Calculated properties

| crystal | space group | method | result |
|---|---|---|---|
| Cs$_{2}$SSe$_{4}$ | P$\bar{1}$, No. 2 | r2SCAN+rVV10 | field gradient Vzz (S) -22.9 ×10²¹ V/m²; field gradient's asymmetry (S) 0.64; quadrupole coupling size (S) 38.4 MHz; highest NQR line (S) 20.5 MHz |
| F$_{5}$Na$_{2}$Ni | C2/c, No. 15 | r2SCAN+U | field gradient Vzz (Na) 0.54 ×10²¹ V/m²; field gradient's asymmetry (Na) 0.32; quadrupole coupling size (Na) 1.35 MHz; highest NQR line (Na) 0.688 MHz; field gradient Vzz (Ni) -9.89 ×10²¹ V/m²; field gradient's asymmetry (Ni) 0.07 |
| C$_{4}$H$_{7}$GaO$_{8}$ | Ibam, No. 72 | r2SCAN+rVV10 | field gradient Vzz (Ga) 2.34 ×10²¹ V/m²; field gradient's asymmetry (Ga) 0.26; quadrupole coupling size (Ga) 9.68 MHz; highest NQR line (Ga) 4.90 MHz |
| V12Au3Si | Pmmm | r²SCAN | field gradient Vzz (Si) -1.22 ×10²¹ V/m²; field gradient's asymmetry (Si) 0.48 |
| Al4MnY | Pmma | r²SCAN | field gradient Vzz (Y) 4.86 ×10²¹ V/m²; field gradient's asymmetry (Y) 0.60; field gradient Vzz (Mn) -0.82 ×10²¹ V/m²; field gradient's asymmetry (Mn) 0.84; quadrupole coupling size (Mn) 6.56 MHz; highest NQR line (Mn) 1.78 MHz |
| HoNiSi$_{2}$ | Cmcm, No. 63 | r²SCAN | field gradient Vzz (Ni) -0.42 ×10²¹ V/m²; field gradient's asymmetry (Ni) 0.65; quadrupole coupling size (Ni) 1.64 MHz; highest NQR line (Ni) 0.877 MHz |
| F$_{15}$OSn$_{6}$Ta | Cc, No. 9 | r²SCAN | field gradient Vzz (Ta) -15.3 ×10²¹ V/m²; field gradient's asymmetry (Ta) 0.24; quadrupole coupling size (Ta) 1173 MHz; highest NQR line (Ta) 250 MHz; field gradient Vzz (O) 2.70 ×10²¹ V/m²; field gradient's asymmetry (O) 0.56 |
| Pb5Cu2(CO3)(SO4)3(OH)6 | Pmn21 | r2SCAN+U+rVV10 | field gradient Vzz (Cu) -16.3 ×10²¹ V/m²; field gradient's asymmetry (Cu) 0.08; quadrupole coupling size (Cu) 86.5 MHz; highest NQR line (Cu) 43.3 MHz; field gradient Vzz (C) 2.85 ×10²¹ V/m²; field gradient's asymmetry (C) 0.05 |
| B$_{8}$LiTa$_{3}$ | P6/mmm, No. 191 | r²SCAN | field gradient Vzz (Li) 0.00 ×10²¹ V/m² |
| Ba$_{3}$Ga$_{2}$O$_{8}$Ti | P$\bar{3}$m1, No. 164 | r²SCAN | field gradient Vzz (Ga) -10.2 ×10²¹ V/m²; field gradient's asymmetry (Ga) 0.00; quadrupole coupling size (Ga) 42.0 MHz; highest NQR line (Ga) 21.0 MHz; field gradient Vzz (Ti) -0.62 ×10²¹ V/m²; field gradient's asymmetry (Ti) 0.00 |
| FeMn$_{3}$O$_{8}$ | P6$_{3}$mc, No. 186 | r2SCAN+U | field gradient Vzz (Mn) -1.71 ×10²¹ V/m²; field gradient's asymmetry (Mn) 1; quadrupole coupling size (Mn) 13.7 MHz; highest NQR line (Mn) 3.62 MHz; field gradient Vzz (Fe) -3.72 ×10²¹ V/m²; field gradient's asymmetry (Fe) 0.00 |
| Cl$_{6}$GdKRb$_{2}$ | Fm$\bar{3}$m, No. 225 | r2SCAN+rVV10 | field gradient Vzz (Rb) 0.00 ×10²¹ V/m²; field gradient Vzz (K) 0.00 ×10²¹ V/m²; field gradient Vzz (Gd) 0.00 ×10²¹ V/m²; field gradient Vzz (Cl) 1.21 ×10²¹ V/m²; field gradient's asymmetry (Cl) 0.00; quadrupole coupling size (Cl) 2.40 MHz |
| BiHg2I2 | P-1 | r2SCAN+rVV10 | field gradient Vzz (Bi) -37.0 ×10²¹ V/m²; field gradient's asymmetry (Bi) 0.46; quadrupole coupling size (Bi) 377 MHz; highest NQR line (Bi) 61.8 MHz |
| NiRuSi$_{2}$ | P2$_{1}$, No. 4 | r²SCAN | field gradient Vzz (Ni) 1.96 ×10²¹ V/m²; field gradient's asymmetry (Ni) 0.11; quadrupole coupling size (Ni) 7.66 MHz; highest NQR line (Ni) 3.84 MHz; field gradient Vzz (Ru) -1.77 ×10²¹ V/m²; field gradient's asymmetry (Ru) 0.65 |
| Ag$_{5}$Cu$_{2}$ | I4/mmm, No. 139 | r²SCAN | field gradient Vzz (Cu) 0.21 ×10²¹ V/m²; field gradient's asymmetry (Cu) 0.00; quadrupole coupling size (Cu) 1.09 MHz; highest NQR line (Cu) 0.545 MHz |
| Br$_{12}$Cd$_{5}$Zn | C2/m, No. 12 | r2SCAN+rVV10 | field gradient Vzz (Zn) 0.177 ×10²¹ V/m²; field gradient's asymmetry (Zn) 0.02; quadrupole coupling size (Zn) 0.523 MHz; highest NQR line (Zn) 0.157 MHz |